DFT results

bilayer-stepped 4H-SiC(0001), otherwise H-saturated, reaction C2H4(g) → C2H4* (addition to dangling bonds; one C atom bonds to each site) at two neighbouring atoms of a step's edge (bare C and bare C), surface supercell of 2.62 nm²; r2SCAN+rVV10 (remark: a structure isn't fully relaxed; its electronic state is in doubt); C-C distance at the transition state (a bond that the reaction forms, shorter of two) 2.23 Å; C-C distance at the transition state (a bond that the reaction forms, longer of two) 3.51 Å; lower bound on the TS imaginary frequency 339 cm^-1
diamond (111) (H-terminated apart from the reacting site), reaction C2H2(g) → C2H2* (addition to dangling bonds; one C atom bonds to the bare site) at a bare C atom, with an H-terminated C neighbour, 0.88 nm² supercell; r2SCAN+rVV10; d(C–C) at the TS (bond formed) 2.36 Å; lower bound on the TS imaginary frequency 287 cm^-1